Computed values

[HSE06] CaZrCo2 [P4/mmm]: spin polarization ratio near the Fermi energy = -23.66 %, maximum site-projected spin moment = 1.742 μB
[BLYP] KLu2NbO6 [R3]: E_f = -3.25 eV per atom
[PBEsol] VNb2CN2 [Amm2]: volume = 10.1 Å3/atom
[BLYP] Sn2GeSi [Pmm2], ε_[010] = -2.25%, uniaxial: volume = 30.6 Å3/atom
[r²SCAN] CdPb2SnTe4 [P2/m]: E_f = -0.41 eV per atom
[PBEsol] CaZn2In [P4/mmm]: minimum optical phonon frequency ω_min at the Γ point (imaginary modes negative) = 49.84 cm^-1
[LDA] Rb2AuI [R-3m]: calculated lowest direct band-gap energy E_dir = 2.920 eV
[PET-MAD-S 1.6 (machine-learned potential)] MgHf2Ti [P4/mmm] (remark: without LO-TO splitting): highest Γ-point phonon frequency = 224 cm^-1
[r²SCANh] Ga3AlSb4 [P-43m], pressure: 2 GPa: calculated lowest direct band-gap energy E_dir = 1.301 eV
[HSE06] MnCo2Pb [Fm-3m] (remark: doubtful): volume = 16.5 Å3/atom
[PET-OMat-S (machine-learned potential)] VTiSn2C4 [P3m1]: elastic constant C44 = 21.04 GPa, Poisson's ratio (Voigt–Reuss–Hill average) = 0.357, longitudinal sound speed in the polycrystalline material = 5.971 km/s, v_t (polycrystal) = 2.816 km/s, Θ_D (elastic) = 387.1 K
[r²SCAN] OsTl2 [I4/mmm] (remark: doubtful): c = 13.02 Å